Calculated properties

Q: What does GGA-PBEsol give for elemental silicon (Fd-3m, no. 227) (fully relaxed (111)[11-2] shear deformation) (remark: not checked against measurements)?
A: The engineering shear strain at the peak stress is 28 %.

Task: estimate the harmonic transition-state theory on rev-vdW-DF2 result for the reaction Ru(dmbd)(CO)3* → Ru(dmbd)(CO)2* + CO* on Ru(0001) precovered with 7.5 NH per nm² (1.59 nm² cell, dmbd: 2,3-dimethylbutadiene) (remark: this method missed its lab check on clean surfaces' barriers; may be too fast, as any rise to the separated fragments isn't counted).
Answer: log10 of the forward rate constant in s⁻¹ (200 °C) 12.5, log10 of the forward rate constant in s⁻¹ (300 °C) 12.7, log10 of the forward rate constant in s⁻¹ (400 °C) 12.9 and log10 of the reaction probability per collision from the gas (300 °C, if the layer doesn't block it) 0.0

Q: What does r²SCAN give for a substitutional S impurity at the O site paired with a native O interstitial in monoclinic hafnium(IV) oxide (P21/c, no. 14) (q = -2, 3-fold coordinated O site, host O–Hf bond lengths 2.04–2.14 Å)?
A: The Bader charge of O (one atom 2.8 Å from the defect's centre) is -1.28 e, the Bader charge of O (one atom 3.1 Å from the defect's centre) is -1.29 e, the Bader charge of O (one atom 3.2 Å from the defect's centre) is -1.27 e, the Bader charge of Hf (one atom 3.3 Å from the defect's centre) is 2.64 e, the Bader charge of O (one atom 3.3 Å from the defect's centre) is -1.35 e and the Bader charge of O (mean over 2 atoms 3.4 Å from the defect's centre) is -1.31 e.

Task: estimate the a collision-limit estimate on ωB97M-V//PBE0-D3(BJ) result for the gas-phase reaction Te(vinyl)Cl → TeCl + vinyl (remark: not checked against measurements; spin-orbit coupling is treated only roughly).
Answer: log10 of an upper bound on the high-pressure rate constant in s⁻¹ (200 °C) -9.6, log10 of an upper bound on the high-pressure rate constant in s⁻¹ (300 °C) -4.8 and log10 of an upper bound on the high-pressure rate constant in s⁻¹ (400 °C) -1.4